Relaxed structures from a DFT study of O2 adsorbed on Ru(10-15) precovered with 2.4 Me-amd per nm²

They can include metastable forms and reference structures, such as a clean host or a free molecule. Learned potentials proposed many of the starting structures, and made any amorphous part.

A slab (C16H36N8O2Ru100), relaxed in rev-vdW-DF2 with the first 50 atoms held:
162
Lattice="14.2115 0 0 -6.4626 11.9131 0 0 0 25" pbc="T T F"
Ru 7.378 0.919 6
Ru 6.086 3.301 6
Ru 4.793 5.684 6
Ru 3.501 8.067 6
Ru 2.208 10.449 6
Ru 0.273 0.148 6.134
Ru -1.02 2.53 6.134
Ru -2.312 4.913 6.134
Ru -3.605 7.296 6.134
Ru -4.897 9.678 6.134
Ru 4.793 1.058 6.803
Ru 3.501 3.441 6.803
Ru 2.208 5.824 6.803
Ru 0.916 8.206 6.803
Ru -0.377 10.589 6.803
Ru 11.899 0.287 6.937
Ru 10.607 2.67 6.937
Ru 9.314 5.053 6.937
Ru 8.022 7.435 6.937
Ru 6.729 9.818 6.937
Ru 2.208 1.198 7.607
Ru 0.916 3.581 7.607
Ru -0.377 5.963 7.607
Ru -1.669 8.346 7.607
Ru -2.962 10.729 7.607
Ru 9.314 0.427 7.741
Ru 8.022 2.81 7.741
Ru 6.729 5.192 7.741
Ru 5.437 7.575 7.741
Ru 4.144 9.957 7.741
Ru -0.377 1.338 8.411
Ru -1.669 3.72 8.411
Ru -2.962 6.103 8.411
Ru -4.254 8.485 8.411
Ru -5.547 10.868 8.411
Ru 6.729 0.567 8.544
Ru 5.437 2.949 8.544
Ru 4.144 5.332 8.544
Ru 2.852 7.714 8.544
Ru 1.559 10.097 8.544
Ru 11.25 1.477 9.214
Ru 9.957 3.86 9.214
Ru 8.665 6.242 9.214
Ru 7.372 8.625 9.214
Ru 6.08 11.008 9.214
Ru 4.144 0.706 9.348
Ru 2.852 3.089 9.348
Ru 1.559 5.471 9.348
Ru 0.267 7.854 9.348
Ru -1.026 10.237 9.348
Ru 8.666 1.621 10.023
Ru 7.386 4.012 10.034
Ru 6.091 6.393 10.043
Ru 4.813 8.768 10.036
Ru 3.493 11.144 10.023
Ru 1.564 0.852 10.117
Ru 0.273 3.242 10.131
Ru -1.025 5.604 10.117
Ru -2.301 8.002 10.119
Ru -3.604 10.385 10.116
Ru 6.077 1.751 10.781
Ru 4.776 4.137 10.764
Ru 3.483 6.522 10.786
Ru 2.204 8.908 10.764
Ru 0.906 11.289 10.773
Ru 13.173 0.978 10.94
Ru 11.881 3.353 10.943
Ru 10.589 5.721 10.931
Ru 9.299 8.13 10.938
Ru 8.007 10.52 10.925
Ru 3.479 1.882 11.646
Ru 2.181 4.256 11.644
Ru 0.87 6.661 11.639
Ru -0.367 9.055 11.619
Ru -1.686 11.412 11.637
Ru 10.579 1.106 11.715
Ru 9.32 3.496 11.714
Ru 5.407 10.668 11.719
Ru 7.936 5.854 11.817
Ru 6.658 8.243 11.857
Ru 0.868 2.041 12.331
Ru -0.43 4.399 12.349
Ru -4.284 11.557 12.329
Ru -1.738 6.829 12.381
Ru -2.969 9.144 12.389
Ru 7.956 1.198 12.468
Ru 6.636 3.595 12.467
Ru 5.305 5.967 12.478
Ru 4.024 8.387 12.48
Ru 2.749 10.752 12.489
Ru 12.586 2.14 13.148
Ru 8.704 9.402 13.078
Ru 7.48 11.793 13.129
Ru 11.338 4.597 13.219
Ru 2.86 6.187 13.213
Ru 10.029 6.986 13.172
Ru 5.47 1.444 13.293
Ru 4.112 3.771 13.298
Ru 1.57 8.56 13.29
Ru 0.27 10.906 13.305
N 8.263 6.175 13.892
O -2.544 7.885 13.963
N 7.183 8.359 13.964
H 8.241 4.102 14.272
C 8.167 7.463 14.471
H 5.617 9.667 14.451
H 10.067 1.972 14.742
C 8.112 5.047 14.832
O 11.057 4.622 14.928
C 6.215 8.885 14.941
H -2.067 11.598 14.909
N 12.075 1.468 15.018
N -0.531 10.173 15.065
N 13.93 0.101 15.18
N 0.941 8.377 15.209
H 7.592 0.825 15.296
N 5.811 1.925 15.284
N 3.999 3.369 15.297
H 2.06 4.136 15.327
H 7.094 5.082 15.262
H 5.54 8.069 15.261
H -4.981 10.911 15.364
H -2.606 10.018 15.503
C 10.752 1.764 15.575
H 8.876 5.052 15.623
H 2.465 7.005 15.584
C -1.786 10.755 15.551
C -0.131 9.043 15.669
C 12.943 0.781 15.773
H 6.706 9.322 15.824
H 0.826 6.356 15.888
C 8.546 7.589 15.936
C 6.989 1.424 15.991
C 4.963 2.709 15.959
C 2.865 3.915 16.041
C 1.465 7.252 15.981
C -5.64 11.523 15.997
H 10.357 0.895 16.128
H 9.47 7.029 16.133
H 10.766 2.66 16.218
H 8.736 8.639 16.188
H 1.431 0.445 16.395
H 7.621 2.25 16.368
H -1.911 8.161 16.414
H 3.12 4.849 16.573
H 7.755 7.21 16.609
H -1.692 11.128 16.588
H 6.718 0.776 16.844
H 2.47 3.187 16.772
C -0.941 8.496 16.818
H 8.23 10.908 16.849
H 1.593 7.5 17.049
C 12.823 0.779 17.277
H -0.467 7.639 17.299
C 5.12 2.859 17.453
H 12.061 1.483 17.621
H -1.137 9.264 17.58
H -0.428 1.065 17.73
H 6.136 3.208 17.69
H 6.108 11.688 17.658
H 4.409 3.574 17.874
H 4.989 1.892 17.966

A slab (C16H36N8O2Ru100), relaxed in rev-vdW-DF2 with the first 50 atoms held:
162
Lattice="14.2115 0 0 -6.4626 11.9131 0 0 0 25" pbc="T T F"
Ru 7.378 0.919 6
Ru 6.086 3.301 6
Ru 4.793 5.684 6
Ru 3.501 8.067 6
Ru 2.208 10.449 6
Ru 0.273 0.148 6.134
Ru -1.02 2.53 6.134
Ru -2.312 4.913 6.134
Ru -3.605 7.296 6.134
Ru -4.897 9.678 6.134
Ru 4.793 1.058 6.803
Ru 3.501 3.441 6.803
Ru 2.208 5.824 6.803
Ru 0.916 8.206 6.803
Ru -0.377 10.589 6.803
Ru 11.899 0.287 6.937
Ru 10.607 2.67 6.937
Ru 9.314 5.053 6.937
Ru 8.022 7.435 6.937
Ru 6.729 9.818 6.937
Ru 2.208 1.198 7.607
Ru 0.916 3.581 7.607
Ru -0.377 5.963 7.607
Ru -1.669 8.346 7.607
Ru -2.962 10.729 7.607
Ru 9.314 0.427 7.741
Ru 8.022 2.81 7.741
Ru 6.729 5.192 7.741
Ru 5.437 7.575 7.741
Ru 4.144 9.957 7.741
Ru -0.377 1.338 8.411
Ru -1.669 3.72 8.411
Ru -2.962 6.103 8.411
Ru -4.254 8.485 8.411
Ru -5.547 10.868 8.411
Ru 6.729 0.567 8.544
Ru 5.437 2.949 8.544
Ru 4.144 5.332 8.544
Ru 2.852 7.714 8.544
Ru 1.559 10.097 8.544
Ru 11.25 1.477 9.214
Ru 9.957 3.86 9.214
Ru 8.665 6.242 9.214
Ru 7.372 8.625 9.214
Ru 6.08 11.008 9.214
Ru 4.144 0.706 9.348
Ru 2.852 3.089 9.348
Ru 1.559 5.471 9.348
Ru 0.267 7.854 9.348
Ru -1.026 10.237 9.348
Ru 8.666 1.621 10.024
Ru 7.387 4.012 10.034
Ru 6.092 6.394 10.043
Ru 4.813 8.768 10.035
Ru 3.493 11.144 10.023
Ru 1.564 0.852 10.117
Ru 0.273 3.242 10.131
Ru -1.025 5.603 10.117
Ru -2.301 8.002 10.118
Ru -3.605 10.385 10.115
Ru 6.077 1.751 10.782
Ru 4.776 4.138 10.764
Ru 3.483 6.522 10.786
Ru 2.204 8.908 10.765
Ru 0.905 11.288 10.776
Ru 13.173 0.978 10.94
Ru 11.881 3.352 10.943
Ru 10.589 5.721 10.93
Ru 9.298 8.13 10.938
Ru 8.006 10.521 10.926
Ru 3.478 1.882 11.645
Ru 2.18 4.256 11.643
Ru 0.87 6.661 11.639
Ru -0.368 9.055 11.618
Ru -1.688 11.412 11.637
Ru 10.58 1.107 11.714
Ru 9.32 3.496 11.714
Ru 5.407 10.668 11.719
Ru 7.938 5.855 11.817
Ru 6.66 8.243 11.857
Ru 0.868 2.041 12.332
Ru -0.43 4.4 12.348
Ru -4.284 11.558 12.329
Ru -1.739 6.828 12.378
Ru -2.969 9.144 12.387
Ru 7.957 1.196 12.469
Ru 6.637 3.596 12.466
Ru 5.305 5.967 12.478
Ru 4.024 8.387 12.48
Ru 2.748 10.75 12.491
Ru 12.587 2.141 13.148
Ru 8.704 9.403 13.078
Ru 7.48 11.794 13.13
Ru 11.339 4.598 13.22
Ru 2.862 6.188 13.212
Ru 10.03 6.986 13.171
Ru 5.471 1.447 13.291
Ru 4.111 3.772 13.297
Ru 1.572 8.56 13.289
Ru 0.266 10.905 13.309
N 8.265 6.174 13.892
O -2.54 7.885 13.959
N 7.185 8.358 13.964
H 8.246 4.102 14.272
C 8.169 7.462 14.471
H 5.616 9.663 14.451
H 10.063 1.981 14.737
C 8.117 5.046 14.832
O 11.066 4.629 14.931
C 6.215 8.881 14.941
N 12.068 1.47 15.016
N -0.571 10.154 15.05
H -1.938 11.748 15.07
N 13.92 0.099 15.181
N 0.853 8.319 15.164
H 7.609 0.846 15.284
N 5.829 1.948 15.278
N 4.009 3.378 15.297
H 2.06 4.121 15.333
H 7.1 5.08 15.264
H 5.541 8.065 15.259
H -2.678 10.16 15.318
H -4.997 10.902 15.369
C 10.745 1.769 15.571
H 8.882 5.052 15.622
H 2.353 6.948 15.628
C -0.231 8.98 15.604
C -1.796 10.778 15.559
H 0.703 6.257 15.69
C 12.933 0.781 15.772
H 6.704 9.318 15.825
C 1.308 7.154 15.918
C 8.55 7.588 15.936
C 7.001 1.433 15.986
C 4.98 2.726 15.957
C 2.871 3.912 16.044
C -5.653 11.518 16.001
H 10.346 0.9 16.122
H 9.477 7.032 16.131
H 10.76 2.664 16.215
H 8.736 8.64 16.188
H 1.421 0.439 16.397
H 7.631 2.25 16.384
H 3.116 4.852 16.572
H 7.761 7.207 16.609
H -2.125 8.61 16.556
H -0.968 7.293 16.733
C -1.066 8.384 16.712
H -1.749 10.943 16.652
H 6.721 0.767 16.822
H 2.488 3.182 16.78
H 8.213 10.907 16.854
H 1.297 7.328 17.009
C 12.808 0.776 17.276
C 5.139 2.875 17.45
H 12.05 1.485 17.619
H -0.443 1.054 17.733
H 6.156 3.223 17.687
H -0.768 8.781 17.697
H 6.084 11.686 17.654
H 4.429 3.592 17.871
H 5.007 1.909 17.963

A slab (C16H36N8O2Ru100), relaxed in rev-vdW-DF2 with the first 50 atoms held:
162
Lattice="14.2115 0 0 -6.4626 11.9131 0 0 0 25" pbc="T T F"
Ru 7.378 0.919 6
Ru 6.086 3.301 6
Ru 4.793 5.684 6
Ru 3.501 8.067 6
Ru 2.208 10.449 6
Ru 0.273 0.148 6.134
Ru -1.02 2.53 6.134
Ru -2.312 4.913 6.134
Ru -3.605 7.296 6.134
Ru -4.897 9.678 6.134
Ru 4.793 1.058 6.803
Ru 3.501 3.441 6.803
Ru 2.208 5.824 6.803
Ru 0.916 8.206 6.803
Ru -0.377 10.589 6.803
Ru 11.899 0.287 6.937
Ru 10.607 2.67 6.937
Ru 9.314 5.053 6.937
Ru 8.022 7.435 6.937
Ru 6.729 9.818 6.937
Ru 2.208 1.198 7.607
Ru 0.916 3.581 7.607
Ru -0.377 5.963 7.607
Ru -1.669 8.346 7.607
Ru -2.962 10.729 7.607
Ru 9.314 0.427 7.741
Ru 8.022 2.81 7.741
Ru 6.729 5.192 7.741
Ru 5.437 7.575 7.741
Ru 4.144 9.957 7.741
Ru -0.377 1.338 8.411
Ru -1.669 3.72 8.411
Ru -2.962 6.103 8.411
Ru -4.254 8.485 8.411
Ru -5.547 10.868 8.411
Ru 6.729 0.567 8.544
Ru 5.437 2.949 8.544
Ru 4.144 5.332 8.544
Ru 2.852 7.714 8.544
Ru 1.559 10.097 8.544
Ru 11.25 1.477 9.214
Ru 9.957 3.86 9.214
Ru 8.665 6.242 9.214
Ru 7.372 8.625 9.214
Ru 6.08 11.008 9.214
Ru 4.144 0.706 9.348
Ru 2.852 3.089 9.348
Ru 1.559 5.471 9.348
Ru 0.267 7.854 9.348
Ru -1.026 10.237 9.348
Ru 8.666 1.624 10.018
Ru 7.386 4.01 10.029
Ru 4.811 8.762 10.047
Ru 3.496 11.146 10.023
Ru 1.561 0.849 10.115
Ru 0.276 3.24 10.128
Ru -1.023 5.609 10.117
Ru 6.088 6.392 10.054
Ru -2.3 8.004 10.12
Ru -3.606 10.384 10.115
Ru 6.077 1.752 10.792
Ru 4.783 4.141 10.767
Ru 3.474 6.515 10.785
Ru 2.199 8.906 10.773
Ru 0.916 11.293 10.758
Ru 13.171 0.976 10.939
Ru 11.881 3.356 10.939
Ru 10.589 5.722 10.93
Ru 9.299 8.129 10.942
Ru 8.006 10.518 10.927
Ru 3.464 1.888 11.642
Ru 2.182 4.268 11.634
Ru 0.885 6.66 11.633
Ru -0.36 9.048 11.622
Ru -1.691 11.401 11.638
Ru 10.585 1.105 11.713
Ru 9.325 3.499 11.714
Ru 5.405 10.669 11.722
Ru 7.938 5.847 11.819
Ru 6.653 8.239 11.863
Ru 0.863 2.033 12.329
Ru -0.43 4.393 12.336
Ru -4.283 11.557 12.332
Ru -1.736 6.838 12.377
Ru -2.959 9.153 12.398
Ru 7.947 1.209 12.479
Ru 6.625 3.581 12.477
Ru 5.274 5.968 12.496
Ru 4.022 8.354 12.484
Ru 2.771 10.775 12.477
Ru 12.583 2.136 13.149
Ru 8.707 9.404 13.079
Ru 7.479 11.792 13.131
Ru 5.467 1.413 13.214
Ru 11.345 4.6 13.215
Ru 10.039 6.988 13.171
Ru 4.14 3.772 13.298
Ru 2.807 6.117 13.314
Ru 1.58 8.61 13.308
Ru 0.264 10.952 13.286
N 8.28 6.164 13.89
O -2.539 7.889 13.963
N 7.201 8.347 13.966
H 8.292 4.093 14.28
C 8.188 7.45 14.47
H 5.575 9.579 14.457
H 10.082 2.033 14.755
C 8.16 5.036 14.836
O 11.13 4.647 14.935
H 0.366 6.716 14.863
N 12.081 1.48 15.029
N 1.925 5.309 15.013
C 6.228 8.842 14.951
H -2.026 11.348 15.016
N 13.908 0.072 15.186
N 3.483 3.589 15.211
H -0.196 5.066 15.171
N -0.183 10.385 15.194
H 7.149 5.057 15.28
H 5.616 7.995 15.307
N 1.614 8.931 15.341
C 0.599 5.799 15.412
H -5.017 10.857 15.374
H 3.443 7.949 15.491
C 10.761 1.798 15.584
C 2.345 4.187 15.612
H 8.934 5.056 15.616
H 5.087 2.351 15.71
C 12.924 0.758 15.779
H 6.71 9.326 15.814
C -1.433 10.847 15.794
H 3.498 1.567 15.902
C 8.57 7.578 15.934
C 0.629 9.616 15.935
C 4.046 2.518 16.03
C -5.697 11.439 16.015
H 10.342 0.93 16.122
H 9.501 7.029 16.129
H 10.792 2.682 16.242
H 0.503 3.307 16.239
C 2.688 8.374 16.162
H 8.75 8.63 16.185
H -2.034 9.996 16.163
H 1.362 0.33 16.487
H 0.548 6.018 16.494
H 7.785 7.19 16.608
H -1.262 11.558 16.623
C 1.483 3.559 16.68
H 2.341 7.555 16.816
H 3.166 9.152 16.784
H 8.137 10.782 16.818
H 1.92 2.642 17.083
H 4.068 2.78 17.103
C 12.772 0.712 17.28
C 0.392 9.527 17.422
H 1.292 4.251 17.514
H 12.049 1.453 17.634
H -0.572 9.03 17.614
H 5.98 11.628 17.619
H -0.474 0.915 17.766
H 1.173 8.962 17.937
H 0.333 10.531 17.869

A slab (C16H36N8O2Ru100), relaxed in rev-vdW-DF2 with the first 50 atoms held:
162
Lattice="14.2115 0 0 -6.4626 11.9131 0 0 0 25" pbc="T T F"
Ru 7.378 0.919 6
Ru 6.086 3.301 6
Ru 4.793 5.684 6
Ru 3.501 8.067 6
Ru 2.208 10.449 6
Ru 0.273 0.148 6.134
Ru -1.02 2.53 6.134
Ru -2.312 4.913 6.134
Ru -3.605 7.296 6.134
Ru -4.897 9.678 6.134
Ru 4.793 1.058 6.803
Ru 3.501 3.441 6.803
Ru 2.208 5.824 6.803
Ru 0.916 8.206 6.803
Ru -0.377 10.589 6.803
Ru 11.899 0.287 6.937
Ru 10.607 2.67 6.937
Ru 9.314 5.053 6.937
Ru 8.022 7.435 6.937
Ru 6.729 9.818 6.937
Ru 2.208 1.198 7.607
Ru 0.916 3.581 7.607
Ru -0.377 5.963 7.607
Ru -1.669 8.346 7.607
Ru -2.962 10.729 7.607
Ru 9.314 0.427 7.741
Ru 8.022 2.81 7.741
Ru 6.729 5.192 7.741
Ru 5.437 7.575 7.741
Ru 4.144 9.957 7.741
Ru -0.377 1.338 8.411
Ru -1.669 3.72 8.411
Ru -2.962 6.103 8.411
Ru -4.254 8.485 8.411
Ru -5.547 10.868 8.411
Ru 6.729 0.567 8.544
Ru 5.437 2.949 8.544
Ru 4.144 5.332 8.544
Ru 2.852 7.714 8.544
Ru 1.559 10.097 8.544
Ru 11.25 1.477 9.214
Ru 9.957 3.86 9.214
Ru 8.665 6.242 9.214
Ru 7.372 8.625 9.214
Ru 6.08 11.008 9.214
Ru 4.144 0.706 9.348
Ru 2.852 3.089 9.348
Ru 1.559 5.471 9.348
Ru 0.267 7.854 9.348
Ru -1.026 10.237 9.348
Ru 8.666 1.624 10.018
Ru 7.386 4.01 10.03
Ru 4.811 8.762 10.047
Ru 3.496 11.146 10.023
Ru 1.561 0.849 10.115
Ru 0.276 3.24 10.128
Ru -1.023 5.609 10.118
Ru 6.088 6.392 10.054
Ru -2.301 8.004 10.12
Ru -3.606 10.384 10.115
Ru 6.077 1.752 10.792
Ru 4.783 4.141 10.767
Ru 3.474 6.515 10.785
Ru 2.199 8.906 10.773
Ru 0.916 11.293 10.758
Ru 13.171 0.977 10.939
Ru 11.881 3.356 10.939
Ru 10.589 5.722 10.93
Ru 9.299 8.129 10.942
Ru 8.006 10.518 10.927
Ru 3.464 1.888 11.642
Ru 2.182 4.268 11.634
Ru 0.886 6.66 11.634
Ru -0.36 9.048 11.622
Ru -1.691 11.401 11.638
Ru 10.585 1.105 11.714
Ru 9.324 3.499 11.714
Ru 5.405 10.669 11.722
Ru 7.938 5.847 11.819
Ru 6.653 8.239 11.864
Ru 0.863 2.033 12.329
Ru -0.43 4.393 12.336
Ru -4.283 11.557 12.332
Ru -1.736 6.838 12.377
Ru -2.959 9.153 12.398
Ru 7.947 1.209 12.479
Ru 6.625 3.581 12.477
Ru 5.274 5.969 12.496
Ru 4.021 8.354 12.484
Ru 2.771 10.775 12.477
Ru 12.583 2.136 13.149
Ru 8.707 9.404 13.079
Ru 7.478 11.792 13.131
Ru 5.467 1.413 13.214
Ru 11.344 4.6 13.215
Ru 10.039 6.988 13.171
Ru 4.141 3.772 13.298
Ru 2.808 6.117 13.314
Ru 1.579 8.609 13.308
Ru 0.264 10.953 13.286
N 8.28 6.165 13.891
O -2.539 7.889 13.963
N 7.2 8.348 13.967
H 8.292 4.094 14.282
C 8.188 7.452 14.47
H 5.575 9.58 14.458
H 10.083 2.029 14.758
C 8.16 5.038 14.838
O 11.13 4.649 14.935
H 0.362 6.702 14.86
N 12.084 1.482 15.03
N 1.933 5.31 15.017
C 6.229 8.845 14.952
H -2.032 11.355 15.01
N 13.913 0.076 15.186
N 3.503 3.601 15.22
H -0.185 5.049 15.175
N -0.195 10.379 15.19
H 7.149 5.059 15.282
H 5.617 7.998 15.31
N 1.603 8.926 15.341
C 0.603 5.789 15.414
H -5.01 10.864 15.371
H 3.442 7.963 15.497
C 10.765 1.799 15.587
C 2.366 4.197 15.624
H 8.933 5.059 15.618
H 5.12 2.378 15.715
C 12.93 0.763 15.78
H 6.712 9.331 15.813
C -1.45 10.837 15.784
H 3.538 1.59 15.941
C 8.571 7.581 15.934
C 0.611 9.604 15.932
C 4.083 2.544 16.047
C -5.688 11.449 16.012
H 10.35 0.932 16.13
H 9.503 7.033 16.128
H -2.058 9.982 16.131
H 10.795 2.685 16.241
C 2.676 8.374 16.166
H 8.751 8.633 16.184
H 0.534 3.315 16.28
H 1.374 0.343 16.477
H 0.548 6.013 16.495
H 7.787 7.192 16.609
H -1.284 11.531 16.628
C 1.517 3.575 16.708
H 2.334 7.546 16.81
H 3.141 9.152 16.798
H 8.151 10.796 16.822
H 1.963 2.665 17.116
H 4.116 2.823 17.116
C 12.784 0.724 17.282
C 0.362 9.501 17.415
H 1.332 4.275 17.537
H 12.059 1.463 17.635
H -0.612 9.017 17.593
H 5.999 11.64 17.627
H -0.461 0.934 17.763
H 1.129 8.918 17.929
H 0.315 10.5 17.875

A slab (C16H36N8O2Ru100), relaxed in rev-vdW-DF2 with the first 50 atoms held:
162
Lattice="14.2115 0 0 -6.4626 11.9131 0 0 0 25" pbc="T T F"
Ru 7.378 0.919 6
Ru 6.086 3.301 6
Ru 4.793 5.684 6
Ru 3.501 8.067 6
Ru 2.208 10.449 6
Ru 0.273 0.148 6.134
Ru -1.02 2.53 6.134
Ru -2.312 4.913 6.134
Ru -3.605 7.296 6.134
Ru -4.897 9.678 6.134
Ru 4.793 1.058 6.803
Ru 3.501 3.441 6.803
Ru 2.208 5.824 6.803
Ru 0.916 8.206 6.803
Ru -0.377 10.589 6.803
Ru 11.899 0.287 6.937
Ru 10.607 2.67 6.937
Ru 9.314 5.053 6.937
Ru 8.022 7.435 6.937
Ru 6.729 9.818 6.937
Ru 2.208 1.198 7.607
Ru 0.916 3.581 7.607
Ru -0.377 5.963 7.607
Ru -1.669 8.346 7.607
Ru -2.962 10.729 7.607
Ru 9.314 0.427 7.741
Ru 8.022 2.81 7.741
Ru 6.729 5.192 7.741
Ru 5.437 7.575 7.741
Ru 4.144 9.957 7.741
Ru -0.377 1.338 8.411
Ru -1.669 3.72 8.411
Ru -2.962 6.103 8.411
Ru -4.254 8.485 8.411
Ru -5.547 10.868 8.411
Ru 6.729 0.567 8.544
Ru 5.437 2.949 8.544
Ru 4.144 5.332 8.544
Ru 2.852 7.714 8.544
Ru 1.559 10.097 8.544
Ru 11.25 1.477 9.214
Ru 9.957 3.86 9.214
Ru 8.665 6.242 9.214
Ru 7.372 8.625 9.214
Ru 6.08 11.008 9.214
Ru 4.144 0.706 9.348
Ru 2.852 3.089 9.348
Ru 1.559 5.471 9.348
Ru 0.267 7.854 9.348
Ru -1.026 10.237 9.348
Ru 8.664 1.617 10.01
Ru 7.38 4.015 10.038
Ru 4.812 8.766 10.043
Ru 3.497 11.145 10.009
Ru 1.563 0.848 10.143
Ru 0.286 3.231 10.125
Ru -1.019 5.62 10.115
Ru 6.094 6.393 10.061
Ru -2.306 7.999 10.129
Ru -3.609 10.386 10.123
Ru 6.077 1.758 10.772
Ru 4.774 4.136 10.768
Ru 3.486 6.521 10.782
Ru 2.205 8.907 10.761
Ru 0.907 11.289 10.778
Ru 13.165 0.999 10.915
Ru 11.868 3.362 10.923
Ru 10.589 5.729 10.928
Ru 9.296 8.113 10.935
Ru 8.009 10.505 10.919
Ru 3.478 1.874 11.64
Ru 2.186 4.26 11.649
Ru 0.896 6.648 11.648
Ru -0.387 9.025 11.641
Ru -1.692 11.427 11.633
Ru 10.584 1.12 11.725
Ru 9.314 3.482 11.707
Ru 5.398 10.667 11.726
Ru 7.943 5.847 11.859
Ru 6.673 8.249 11.867
Ru 0.843 2.026 12.34
Ru -0.406 4.413 12.32
Ru -1.723 6.785 12.345
Ru -2.959 9.137 12.316
Ru -4.313 11.556 12.398
Ru 7.953 1.232 12.468
Ru 6.611 3.587 12.481
Ru 5.308 5.937 12.488
Ru 4.026 8.397 12.478
Ru 2.781 10.758 12.474
Ru 11.371 4.577 13.147
Ru 10.023 6.94 13.102
Ru 8.732 9.399 13.129
Ru 7.342 11.703 13.093
Ru 12.551 2.272 13.154
Ru 0.317 10.968 13.206
Ru 5.468 1.392 13.301
Ru 4.109 3.714 13.301
Ru 2.855 6.211 13.313
Ru 1.547 8.556 13.29
N 8.303 6.175 13.955
N 7.155 8.337 13.959
H 8.43 4.122 14.377
H -2.592 9.614 14.389
H 5.682 9.757 14.422
C 8.159 7.482 14.484
N -4.4 10.716 14.579
O 11.85 2.586 14.935
H 1.652 3.826 14.862
O 11.165 3.875 14.933
C 8.246 5.062 14.92
C 6.184 8.906 14.905
C -3.119 10.257 15.125
N 7.792 11.736 15.092
N 3.574 3.057 15.17
H 5.423 8.148 15.151
N 5.403 1.637 15.346
N 3.061 6.617 15.339
N 1.351 8.188 15.294
H -0.292 9.47 15.291
H -2.436 11.1 15.334
H 7.239 5.021 15.376
H 4.945 5.717 15.382
C -5.22 11.341 15.483
H 12.286 0.282 15.619
H 7.255 0.696 15.566
C 2.232 3.37 15.674
H 9.011 5.14 15.706
H 6.658 9.262 15.834
C 4.4 2.312 15.925
C 8.538 7.664 15.944
H 1.704 2.451 15.983
C 2.194 7.409 15.987
C 0.303 8.9 16.021
H -3.247 9.633 16.029
C 13.283 0.298 16.075
C 4.197 6.087 16.098
H 9.505 7.183 16.145
C 6.438 1.06 16.204
H 8.637 8.729 16.18
H 13.478 1.341 16.376
H 2.233 4.08 16.52
H -0.386 8.204 16.533
H 7.787 7.226 16.627
H 3.921 5.235 16.742
H 4.665 6.86 16.733
H 6.058 0.204 16.794
H 0.713 9.611 16.761
H 6.857 1.805 16.904
C -4.76 11.557 16.902
H -3.7 11.834 16.925
H 6.804 11.567 16.971
H 1.126 0.436 17.392
C 4.247 2.271 17.427
C 2.16 7.448 17.496
H -4.866 10.638 17.506
H 3.262 2.623 17.749
H 4.407 1.261 17.831
H 5.007 2.921 17.892
H 2.735 6.632 17.944
H 1.125 7.371 17.857
H 2.564 8.403 17.873
